Simulation summary

wurtzite AlN, Ru_Al defect, charge 0, spin 1/2, about C1 symmetry, nucleus: Al with 4 N at 1.88 to 1.91 Å, 3.21 Å from the atom with the most spin by r2SCAN on HSE06 geometries (remark: the isotropic part lacks core polarization) => isotropic hyperfine parameter a for ²⁷Al 11.0 MHz, ²⁷Al dipolar hyperfine coupling b (A_∥ = a_iso + 2b) 0.79 MHz
α-Al₂O₃ (space group R3̄c), S_O defect, charge +1, spin 1/2, about C2 symmetry, nucleus: Al with 5 O at 1.77 to 2.09 Å and 1 S at 2.28 Å, 2.28 Å from the atom with the most spin, mean of 2 alike by PBEsol on HSE06 geometries (remark: this charge is never the stable one; the isotropic part lacks core polarization) => isotropic hyperfine parameter a for ²⁷Al 4.55 MHz, ²⁷Al dipolar hyperfine coupling b (A_∥ = a_iso + 2b) 2.53 MHz